{"compound": "monoclinic RbLiH2Br2Cl2", "space_group": "#5", "system": "C2-ordered, unlike-pair fraction 44%", "method": "PET-MAD-S 1.6 (machine-learned potential)", "remark": "doubtful: it relaxed to a cell whose proportions differ from the given one's by over 8%", "formation enthalpy [eV atom⁻¹]": -1.26}